Computed values

Compound & Symmetry & Case & Theory & Result & experimental value \\
\hline
Te & R-3 & at 1 GPa & PBEsol & calculated bandgap energy 0.00 eV & Te (helical chains) at ambient pressure: band gap = 0.33 eV \\
Pt3Cd & P-6m2 & - & HSEsol & DOS within ~0.2 eV of E_F 0.803 states/eV per atom; ⟨v_F⟩ 5.008 10⁵ m/s & - \\